First-principles data

| crystal | space group | method | result |
|---|---|---|---|
| trigonal Ni₁₂Mg₂P₇ | P3̄ | DFT (r2SCAN) | zz component of the Mg electric-field-gradient tensor in its principal axis system -0.34 ×10²¹ V/m²; Mg-site field-gradient asymmetry parameter 0.00; Mg quadrupolar coupling magnitude 1.65 MHz; highest Mg NQR frequency 0.495 MHz |
| monoclinic CmCH | C2/m | DFT (r2SCAN) | absolute local spin moment on curium including SOC 6.12 μB |
| monoclinic Cu₆Pd₂Ge | C2/m | DFT (r2SCAN) | free-carrier plasma frequency 5.51 eV; r.m.s. Fermi speed 7.14 ×10⁵ m/s; ρλ 12.0 ×10⁻¹⁶ Ω m²; smallest principal plasma frequency 4.88 eV; maximum Drude plasma frequency 6.30 eV; ρλ product along the best axis 9.44 ×10⁻¹⁶ Ω m² |
| rhombohedral CuRh₃Sr₂ | R3̄m | DFT (r2SCAN) | Bader volume averaged over Sr sites 16.8 Å³; Bader volume averaged over Rh sites 21.1 Å³; Bader volume averaged over Cu sites 15.9 Å³ |
| tetragonal Pt₄RuW₅ | P4/mmm | DFT (r2SCAN) | zz component of the Ru electric-field-gradient tensor in its principal axis system 1.20 ×10²¹ V/m²; Ru-site field-gradient asymmetry parameter 0.00; Ru quadrupolar coupling magnitude 13.3 MHz; highest Ru NQR frequency 4.00 MHz |
| orthorhombic UCuPb₂Se₅ | Cmc2₁ | r2SCAN+rVV10 | net magnetic moment μ 0.00 μ_B/atom |
| orthorhombic MnCeKTe₃ | Cmcm | r2SCAN+rVV10 | magnitude of the Ce spin magnetic moment with spin-orbit coupling 1.03 μB; magnitude of the Mn spin magnetic moment with spin-orbit coupling 4.28 μB |
| trigonal InGdRb₂O₄ | P3̄m1 | DFT (r2SCAN) | calculated lowest direct bandgap 2.45 eV |